Simulation summary

PW6B95-D3(BJ)//ωB97X-D3(BJ) gives the reactant complex of the gas-phase protolysis Hf(N(CH3)2)4 + CH3CH(CH3)OH → Hf(CH3CH(CH3)O)(N(CH3)2)3 + HN(CH3)2 (in the singlet electronic state) (remark: not checked against measurements) a ΔH_298 with respect to the isolated reactants of -50.0 kJ/mol. DFT (PBEsol) gives the band of the Si-O stretch of OH bonded to Si (mixed with the motion of the slab's own bonds; the higher in wavenumber of 2 such; 2 modes per cell) at the reacting site after the step O-H* + SiMe3(NC4H8) → O-SiMe2(NC4H8)* + CH4 on α-cristobalite SiO2(101) with 4.9 single silanols per nm² (1.6 nm² cell) (remark: not checked against measurements; the product may have lower forms; rough, from few k-points) an I_IR per cell (in-plane, x + y) of 180 km/mol. HSE06 hybrid DFT predicts that the Ta_{Zr}–Hf_{Zr} center in monoclinic zirconium dioxide in #14 (charge 0, spin 1/2, about C1 symmetry, nucleus: Ta with 7 O at 2.01 to 2.24 Å, part of the defect and with the most spin) has a Voronoi spin population of the atom of 0.662 electrons, an integrated s spin density inside the atomic PAW sphere of 0.078 electrons, a p contribution to the site's PAW-sphere spin magnetisation of 0.002 electrons, a d contribution to the site's PAW-sphere spin magnetisation of 0.655 electrons and an atomic f spin population ρ_f (PAW sphere) of 0.001 electrons. PBE0-D3(BJ)//ωB97X-D3(BJ) gives the gas-phase protolysis Ga(C2H5)2(CH3O) + CH3OH → Ga(C2H5)(CH3O)2 + C2H6 (remark: the same calculation in ωB97M-V missed its lab check on activation energies) a ΔH‡(298 K) relative to separated reactants on the singlet surface of 38.8 kJ/mol. HSE06 hybrid DFT gives Cu_{Ge} in diamond-cubic germanium in #227 (at the measured lattice, charge -2, spin 1/2, about Cs symmetry, nucleus: Ge with 1 Cu at 2.30 Å and 3 Ge at 2.43 to 2.47 Å, 3.73 Å from the atom with the most spin, mean of 2 alike) (remark: probably depends on the cell's size; sensitive to the k-mesh; the isotropic part lacks core polarization) a germanium-73 hyperfine tensor eigenvalue closest to zero of -18.7 MHz, a ⁷³Ge A-tensor principal component (second largest in magnitude) of -19.3 MHz and a principal component of A(⁷³Ge) with the largest absolute value of -26.1 MHz. r2SCAN meta-GGA gives the magnesium aluminum oxide(311) surface in #227 (spinel structure, 14.6 Å slab, relaxed in the 1×1 cell, a cut that shares one atomic plane's atoms between the two sides, with O outermost on both sides, on one of the slab's two faces, for the Al atom 0.71 Å below the outermost atom) (remark: may depend on the slab's thickness) an outward displacement from the ideal bulk position of -0.21 Å, a displacement parallel to the surface from the ideal bulk site of 0.44 Å, a net Bader charge of 2.45 e and a nearest Al–O separation of 1.71 Å. ωB97X-D3(BJ) predicts that the entrance-channel complex of the gas-phase HfCl4 + PH3 → Hf(PH2)Cl3 + HCl protolysis (in the singlet electronic state) has a d(H–Cl) for the bond formed by the reaction of 3.63 Å and a bond order (Mayer) of the H–Cl bond formed on going from reactants to products of 0.00. HSE06 on r2SCAN+rVV10 geometries predicts that non-polar orthorhombic (Pbcn) HfO2 with La on 6.25% of the cation sites, compensating vacancies on 1.56% of the O sites and uncompensated vacancies on 3.12% of the O sites (stress-free, one quasi-random Hf30La2O61 cell) (remark: not checked against measurements; an electronic state is unsure) has a shift of the highest occupied level from its position in the polar Pca2_1 phase, using anion alignment of -0.24 eV and a CBM relative to the polar Pca21 phase's CBM, anion-aligned of -0.42 eV. optB88-vdW//rev-vdW-DF2 predicts that the reaction Mo(NH3)(PF3)5* → Mo(NH3)(PF3)4* + PF3* on Mo/N-terminated β-Mo2N(001) (remark: the same calculation in rev-vdW-DF2 missed its lab check; a lower path, on which other bonds change too, may exist; only an estimate, as no saddle converged) has a forward activation barrier from the adsorbed reactant of 1.19 eV. r2SCAN meta-GGA gives an In atom (bonded to 6 O at 2.10 to 2.47 Å) in amorphous indium gallium zinc oxide with an atomic ratio of In:Ga:Zn = 1:1:2 (undefected host, quenched structure no. 7) (remark: such values missed their lab check, which had only other elements; a learned potential made the glass) a C_Q(¹¹⁵In) of 248 MHz and a quadrupolar asymmetry parameter η_Q of 0.36. r2SCAN meta-GGA gives F trapped at a vacancy of C in dimolybdenum carbide in #60 (F coordination: 4 Mo + 2 C, vacancy E_f included, F ref.: HF with H2 evolved, C ref.: pure element) (remark: not checked against measurements) a solution energy without ZPE correction of 3.42 eV and a ZPE-corrected solution energy of 3.39 eV. r2SCAN+rVV10 gives layered hexagonal (held flat) GaN with Ca on 16.7% of the cation sites and Hf on 16.7% of the cation sites (clamped to the wurtzite phase's (0001) plane at 0% biaxial strain, one quasi-random Ga32Ca8Hf8N48 cell) a unit-cell volume per cation site of 24.30 Å^3, a unit-cell c/a ratio of 1.496 and an in-plane film stress, averaged over the two in-plane directions (tensile > 0) of -13.8 GPa.